Computed values

monoclinic HgBeSe2 [C2/c, monoclinic] was studied in r2SCAN+rVV10, where its mass density equals 6.52 g/cm^3, its decomposition energy (negative if stable) equals 155 meV/atom and its cohesive energy Ec equals 2.95 eV per atom. Within r2SCAN+U, tetragonal YNi2F7 [I4122, tetragonal] is found to have a mass density of 5.28 g/cm^3 and a decomposition energy (negative if stable) of 248 meV/atom. orthorhombic CsSb2Cl7 [Pnma, orthorhombic] was studied in DFT (r2SCAN), where its mass density equals 3.06 g/cm^3, its decomposition energy (negative if stable) equals 23 meV/atom and its cohesive energy Ec equals 2.79 eV per atom. Within DFT (r2SCAN), ReO3-type aluminium fluoride is found to have a mass density of 3.00 g/cm^3, a decomposition energy (negative if stable) of 10 meV/atom and a cohesive energy Ec of 5.42 eV per atom. Measurements on AlF3 (R-3c) find a cohesive energy of 2067.5 kJ/mol (298 K, standard enthalpy of atomisation). Measurements on AlF3 (trigonal, R-3c) find a density of 3.1 g/cm³. Within DFT (r2SCAN), orthorhombic ErFe3N4 [Pnma, orthorhombic] is found to have a mass density of 6.56 g/cm^3 and a decomposition energy (negative if stable) of 88 meV/atom. triclinic BaY2Mg2C3 [P-1, triclinic] was studied in DFT (r2SCAN), where its mass density equals 3.58 g/cm^3, its decomposition energy (negative if stable) equals 58 meV/atom, its cohesive energy Ec equals 4.84 eV per atom and its density of states at the Fermi level equals 0.36 per eV per atom. Al2GeSiTe6 [P-31m] was studied in r2SCAN+rVV10, where its mass density equals 5.54 g/cm^3, its decomposition energy (negative if stable) equals 119 meV/atom, its cohesive energy Ec equals 3.33 eV per atom and its density of states at the Fermi level equals 0.11 per eV per atom. triclinic MgPtMoO6 [P-1, triclinic] was studied in DFT (r2SCAN), where its mass density equals 7.03 g/cm^3, its decomposition energy (negative if stable) equals 21 meV/atom and its cohesive energy Ec equals 5.19 eV per atom.